[HSE06 hybrid DFT] trigonal CdZn2Se2Te (11-20) (P3m1), film thickness 8.4 Å: ionization energy = 6.11 eV
[r2SCAN meta-GGA] α-PbO2-type SnO2, Be-for-Sn substitution, 1 out of 8: net μ_spin per cell = 2 μB, highest spin moment of any atom = 0.697 μB
[optB86b-vdW] Rh2ZnGe (Fm-3m), (110) surface, 10.6 Å film: workfunction = 5.03 eV
[HSE06 hybrid DFT] orthorhombic NaLi2Nb3Rh3In3 (Imm2): G_VRH = 68.15 GPa, Hill-averaged Young's modulus = 177.1 GPa, energy of mixing ΔE_mix (reference states: LiNbRhIn and NaNbRhIn, both in space group F-43m) = 5.992 meV atom⁻¹, ν_VRH = 0.300, isotropic aggregate V_P = 5.327 km/s, transverse elastic wave velocity in the polycrystal = 2.849 km/s
[vdW-DF2] monoclinic Ni2CuAl3 (P21/m), neutral O in an interstitial position, 24 atoms/cell: electronic DOS in a window of about ±0.4 eV centered on the Fermi energy = 0.289 states/eV per atom
[SCAN+rVV10] hexagonal Ga2TeS (P63mc): CBM effective mass = 0.19 m_0
[HSE06 hybrid DFT] Pd4Ag3Ga (I4/mmm), (100) surface, 4.2 Å film: electronic DOS in a window of about ±0.2 eV centered on the Fermi energy = 0.112 states/eV per atom
[r2SCAN meta-GGA] La12Y3Sc (P4/mmm): electronic DOS in a window of about ±0.4 eV centered on the Fermi energy = 1.429 states/eV per atom
[PET-OMat-S (machine-learned potential)] tetragonal Ba3Ga2 (P4/mbm), neutral Ga self-interstitial, 30-site supercell, μ_Ba at the Ba-rich limit: formation enthalpy = 0.48 eV
[DFT (PBEsol)] monoclinic Ga2GeO5 (C2/c): G_VRH = 62.51 GPa, Hill-averaged Young's modulus = 166.4 GPa, ν_VRH = 0.331, isotropic aggregate V_P = 6.728 km/s, transverse elastic wave velocity in the polycrystal = 3.383 km/s, elastic-constant Debye temperature T_D = 506.3 K
[r2SCAN meta-GGA] cubic Pb6HfO8 (Fm-3m): CBM effective mass = 0.09 m_0
[DFT (PBEsol)] tetragonal U2Fe2Sn (100) (P4/mbm), film thickness 7.2 Å: calculated energy gap = 0.00 eV
[DFT (PBEsol)] chalcopyrite ZnSnSb2, Cd-for-Zn substitution, 1 out of 8: substitution energy = 0.15 eV
[r2SCAN+SOC] trigonal InSn2Te3 (P-3m1) (remark: doubtful: it includes the strain energy of another functional's geometry): E_f = -0.28 eV per atom
[DFT-LDA] orthorhombic CdSnO3 (Pnma), Ga-for-Sn substitution, 1 out of 8 (remark: doubtful): net μ_spin per cell = 0.000 μB, highest spin moment of any atom = 0.000 μB
[HSEsol] NiAgCu2In2 (P3m1), Au substituting for Ag, 1 in 6: electronic DOS in a window of about ±0.4 eV centered on the Fermi energy = 0.248 states/eV per atom
[HSE06 hybrid DFT] orthorhombic Cs2Ni3S4 (110) (Fmmm), film thickness 10.1 Å: magnetic moment per atom = 0.11 μ_B/atom
[MACE-MPA-0 (machine-learned potential)] rhombohedral Zn4S3Te (R3m), neutral Zn vacancy (site 1 of 4), 32 atoms per supercell, pure elements as reference: formation enthalpy = 2.09 eV
[PET-OMAD-S (machine-learned potential)] hexagonal Zr4ZnC2Bi (P-6m2), neutral C vacancy, 32 atoms per supercell, pure elements as reference: formation enthalpy = 2.86 eV
[HSE06 hybrid DFT] monoclinic MgZn3Ag2F10 (Cm): average volume per atom = 13.2 Å^3/atom
[HSE06 hybrid DFT] tetragonal Pt8Al (I4/mmm): calculated energy gap = 0.00 eV
[vdW-DF2] orthorhombic Y2CoIn (Cmcm): calculated energy gap = 0.00 eV
[rev-vdW-DF2] monoclinic Hf2SeSTe2 (C2/m): average volume per atom = 26.9 Å^3/atom
[r2SCAN+D3(BJ)] monoclinic ZrSnTe4 (P2/m), two-dimensional (2D) nanosheet, 1 monolayer: mean nearest-neighbour (NN) spacing = 2.915 angstrom, thickness between the outermost atoms = 3.552 angstrom, unit-cell edge length a = 3.971 angstrom, cell length b = 7.217 angstrom
[HSE06 hybrid DFT] Zr4CoAg (P4/mmm), (110) surface, 4.5 Å film: calculated energy gap = 0.00 eV
[r2SCAN meta-GGA] Li3Hg2In3SeS7 (P1): average volume per atom = 24.0 Å^3/atom
[r2SCAN meta-GGA] cubic ScFeIrRh (F-43m): unit-cell edge length a = 6.216 angstrom
[r2SCAN+D3(BJ)-ATM] rhombohedral GaS (R-3m), Hf-for-Ga substitution, 1 out of 14: substitution energy = 0.77 eV
[OFR2] Mg2ZnO3 (P42/mmc), Hg substituting for Zn, 1 in 8 (remark: doubtful: it includes the strain energy of another functional's geometry): substitution energy = 2.69 eV
[r2SCAN meta-GGA] tetragonal HfTa4C5 (I4/m), F-for-C substitution (next to 2 Hf and 4 Ta), 1 out of 15: substitution energy = -1.42 eV
[GAM] rhombohedral BaTiO3, Si-for-O substitution, 1 out of 21: net μ_spin per cell = 1.999 μB, highest spin moment of any atom = 0.484 μB
[HSE06 hybrid DFT] tetragonal TiPtNiZn (100) (I-4m2), film thickness 5.7 Å (remark: doubtful: it includes the strain energy of another functional's geometry): surface energy σ = 2.17 J/m²